Computed values

At the r2SCAN meta-GGA level, LiAg2SbSeS3 in P1 shows a shear modulus G of 12 GPa and a Young's modulus (Y) of 34 GPa.

According to r2SCAN meta-GGA, orthorhombic silicon diarsenide has a shear modulus G of 13 GPa and a Young's modulus (Y) of 32 GPa.

At the r2SCAN meta-GGA level, TaNbWMo in F-43m shows a shear modulus G of 77 GPa and a Young's modulus (Y) of 209 GPa. Measurements on TaNbWMo (Im-3m) find a Young's modulus of 220 GPa.

According to DFT (PBEsol), K7CN2 in C2/m has a shear modulus G of 1 GPa and a Young's modulus (Y) of 4 GPa.